{"formula": "ZrRuN2", "sg": "P4/mmm", "xc": "PW91", "remark": "doubtful: it includes the strain energy of another functional's geometry", "formation energy [eV per atom]": -0.6}
{"formula": "titanium platinum selenide (Ti2Pt3Se10)", "sg": "No. 164", "xc": "DFT (LDA)", "remark": "doubtful", "density of states within about 0.4 eV of the Fermi level [states/eV per atom]": 0.321}
{"formula": "TaSbS5", "sg": "No. 107", "xc": "MACE-MPA-0 (machine-learned potential)", "lowest optical phonon at the zone centre (negative if imaginary) [cm⁻¹]": -74.88}
{"formula": "niobium tungsten titanium selenide (NbW2TiSe8)", "sg": "No. 25", "xc": "rev-vdW-DF2", "theoretical band gap [eV]": 0.0}
{"formula": "NbSiC2", "sg": "No. 186", "case": "at 8 GPa", "xc": "rVV10", "volume [Å³ per atom]": 12}
{"formula": "NiZnS2", "sg": "C2/m", "xc": "DFT-PBE", "remark": "doubtful: it includes the strain energy of another functional's geometry", "formation energy [eV per atom]": -0.3}
{"formula": "ordered Mg0.25Cd0.25Zn0.5O", "sg": "No. 156", "xc": "HSE06@PBE", "theoretical smallest direct gap [eV]": 1.906}
{"formula": "barium copper ruthenium arsenide (BaCuRuAs2)", "sg": "No. 119", "case": "+0.5% biaxial strain in the (001) plane", "xc": "DFT-r2SCAN", "volume [Å³ per atom]": 21}
{"formula": "GeSi2O6", "sg": "No. 21", "xc": "DFT (LDA)", "theoretical band gap [eV]": 4.3}
{"formula": "Zr3Ag3Hg2 intermetallic", "sg": "No. 25", "case": "at 8 GPa", "xc": "WC", "density of states within about 0.2 eV of the Fermi level [states/eV per atom]": 0.607}
{"formula": "ordered Ga0.5Al0.5Sb", "sg": "No. 156", "xc": "r2SCAN+D4", "shear modulus (Hill average) [GPa]": 32.80, "Young's modulus (Hill average) [GPa]": 82.42, "elastic constant C11 [GPa]": 104.2, "elastic constant C12 [GPa]": 37.76, "elastic constant C13 [GPa]": 24.84}
{"formula": "chromium aluminum niobium sulfide (Cr2AlNbS6)", "sg": "No. 146", "xc": "PET-OMat-S (machine-learned potential)", "formation energy [eV per atom]": -0.8}
{"formula": "yttrium indium aluminum nitride (Y3In4AlN8)", "sg": "No. 21", "case": "+3% uniaxial strain along [100]", "xc": "MACE-MPA-0+D3(BJ) (machine-learned potential)", "energy relative to the unstrained cell [meV/atom]": 7.379, "uniaxial stress, positive in tension [GPa]": 5.861}
{"formula": "half-Heusler ScAuSn", "sg": "No. 216", "xc": "DFT-r2SCAN", "shear modulus (Hill average) [GPa]": 50.84, "Young's modulus (Hill average) [GPa]": 130.5, "elastic constant C11 [GPa]": 150.6, "elastic constant C12 [GPa]": 75.49, "elastic constant C44 [GPa]": 62.25}
{"formula": "calcium cobalt zirconium oxide (CaCo2ZrO6)", "sg": "No. 155", "case": "at 4.5 GPa", "xc": "DFT-PBEsol", "change in volume [%]": -1.993}
{"formula": "ordered Ga0.5Al0.5N", "sg": "No. 156", "case": "+0.75% biaxial strain in the (0001) plane", "xc": "DFT-PBE", "volume [Å³ per atom]": 11}
{"formula": "Pd", "sg": "Fm-3m", "expt.": "shear modulus = 46 GPa, Young's modulus = 113 GPa (291 K), C11 = 222.13 GPa (single crystal, 293 K, ultrasonic), C12 = 176.04 GPa (fcc, single crystal, 300 K, adiabatic), C44 = 71.7 GPa (fcc, 298 K)", "xc": "GFN1-xTB (tight binding)", "shear modulus (Hill average) [GPa]": 8.54, "Young's modulus (Hill average) [GPa]": 25.14, "elastic constant C11 [GPa]": 151.3, "elastic constant C12 [GPa]": 148.5, "elastic constant C44 [GPa]": 22.27}
{"formula": "hafnium niobium nitride (HfNbN2)", "sg": "No. 187", "xc": "DFT-PBE", "volume [Å³ per atom]": 11}
{"formula": "scandium indium nitride (Sc2InN3)", "sg": "No. 164", "xc": "DFT (LDA)", "theoretical band gap [eV]": 0.9}
{"formula": "V3GeSe8", "case": "sheet, +4.8% biaxial strain in its plane", "xc": "revPBE", "density of states within about 0.2 eV of the Fermi level [states/eV per atom]": 0.645, "spin polarisation near the Fermi level [%]": 23.42, "largest spin moment on one atom [μB]": 0.949}
{"formula": "In", "sg": "Im-3m", "xc": "DFT (LDA)", "density of states within about 0.2 eV of the Fermi level [states/eV per atom]": 0.454, "mean Fermi velocity [10⁵ m/s]": 15.23, "elastic constant C11 [GPa]": 46.40, "elastic constant C12 [GPa]": 49.74, "elastic constant C44 [GPa]": 11.05}
{"formula": "tantalum indium sulfide (TaInS2)", "sg": "No. 187", "case": "+1.5% uniaxial strain along [1-100]", "xc": "DFT-PBEsol", "volume [Å³ per atom]": 20}
{"formula": "LuCuNCl", "sg": "No. 156", "xc": "GW (G0W0 from PBE)", "remark": "doubtful", "theoretical smallest direct gap [eV]": 2.930}
{"formula": "ordered Hg0.5Zn0.5S0.5Te0.5", "sg": "No. 115", "xc": "PBE+D3(BJ)", "volume [Å³ per atom]": 27}
{"formula": "ordered HfSn0.5Si0.5O4", "sg": "No. 71", "xc": "DFT-PBE", "electron effective mass [electron masses]": 0.37}
{"formula": "CsCl-type CsBr", "sg": "Pm-3m", "case": "at 2 GPa", "expt.": "CsBr (simple cubic, Pm-3m) at ambient pressure: melting point = 636 °C", "xc": "DFT-r2SCAN", "melting point [K]": 1500}
{"formula": "GeIn3SbS7", "sg": "P3m1", "xc": "DFT-r2SCAN", "theoretical band gap [eV]": 0.4}
{"formula": "Sr2FeO3Cl", "sg": "P4/nmm", "case": "spins alternating (100) planes", "xc": "DFT-r2SCAN", "theoretical band gap [eV]": 0.0}
{"formula": "EuSrSiS4", "sg": "P21/m", "xc": "PBE+U", "largest spin moment on one atom [μB]": 6.730}
{"formula": "AlYO3", "sg": "P3m1", "xc": "DFT-r2SCAN", "electron effective mass [electron masses]": 0.40}
{"formula": "Ge2Si", "sg": "P3m1", "case": "-0.75% uniaxial strain along [11-20]", "xc": "GFN1-xTB (tight binding)", "remark": "doubtful: the gap is so narrow that the bands may be inverted", "hole mass (harmonic mean over directions) [m_e]": 0.086}
{"formula": "Ta2TiC3", "sg": "P-3m1", "case": "-1.2% uniaxial strain along [0001]", "xc": "CHGNet 0.3.0 (machine-learned potential)", "volume [Å³ per atom]": 11}